WC gives VCu8 in I4/mmm (remark: not the ground state) a net magnetic moment of 0.3 μB per atom.
DFT (PBEsol) gives CrCo2PdN in P4/mmm, tetragonal a net magnetic moment of 0.9 μB per atom.
optB86b-vdW predicts that Pt2CoAl2 in I4/mmm, tetragonal has a net magnetic moment of 0.3 μB per atom.
r2SCAN meta-GGA gives Co4AgRu5 in P4/mmm (remark: doubtful) a net magnetic moment of 0.9 μB per atom.
WC predicts that MnPd10 in C2/m, monoclinic has a net magnetic moment of 0.5 μB per atom.
r2SCAN meta-GGA predicts that Co2Pt in P-3m1, trigonal has a net magnetic moment of 1.4 μB per atom.
DFT (PBEsol) predicts that CaFeOTe in P2_1/m, monoclinic (biaxial ε∥ = +1%, (001) plane) has a net magnetic moment of 0.0 μB per atom.
DFT (PBEsol) predicts that MnAl2Ga in P6_3/mmc, hexagonal (UUDD spin arrangement) has a net magnetic moment of 0.0 μB per atom.
r2SCAN meta-GGA predicts that LiMgFeO3 in Imm2, orthorhombic (uniaxial strain ∥ [001]: +1.5%) has a net magnetic moment of 0.0 μB per atom.
AM05 predicts that NiRuF6 in P312, trigonal ([1-100] axis strained by -3%, remaining dimensions unchanged) has a net magnetic moment of 0.5 μB per atom.
DFT-LDA gives CoNiAgAl3 in P4mm, tetragonal a net magnetic moment of 0.1 μB per atom.
GAM predicts that FeTi2Ga2 in P4/mbm, tetragonal has a net magnetic moment of 0.3 μB per atom.
DFT (PBEsol) gives MnAl3 in P4_2/mnm, tetragonal a net magnetic moment of 0.2 μB per atom.
PBE0 gives europium hydride chloride in P4/nmm, tetragonal (uniaxial strain ∥ [110]: -0.5%) a net magnetic moment of 2.3 μB per atom.
r2SCAN meta-GGA gives MgVIr4Ga2 in P4/mmm, tetragonal a net magnetic moment of 0.1 μB per atom.
r2SCAN meta-GGA predicts that Mn5Fe3 in Cmmm, orthorhombic has a net magnetic moment of 3.4 μB per atom.
TM predicts that Sr2ZrRuO6 in I4/m, tetragonal has a net magnetic moment of 0.2 μB per atom.
In experiments on FeSi (phase not stated), the saturation moment per atom is 0.1 μB (5 K, disordered alloy, per Fe atom, magnetisation measurements). DFT-LDA predicts that iron monosilicide in P6_3/mmc, hexagonal (NiAs-type before relaxation) (remark: doubtful) has a net magnetic moment of 0.0 μB per atom.
HSE06 hybrid DFT gives Ba4ZrTaRu2O12 in R-3m, rhombohedral a net magnetic moment of 0.1 μB per atom.
HSE06 hybrid DFT predicts that SrMnAgP in P4/nmm has a net magnetic moment of 1.1 μB per atom.
DFT (PBEsol) predicts that MnFeCo2Ni6 in P2_1/m, monoclinic has a net magnetic moment of 1.3 μB per atom.
PBEsol+SOC gives LiSc2OsO6 in P2_1/c, monoclinic a net magnetic moment of 0.3 μB per atom.
DFT (PBEsol) gives Cs4CrSe4 in I-42m, tetragonal (same cell size and shape as Cs4CrTe4) a net magnetic moment of 0.2 μB per atom.
DFT (PBEsol) gives Fe5Co3 in I4/mmm, tetragonal a net magnetic moment of 2.3 μB per atom.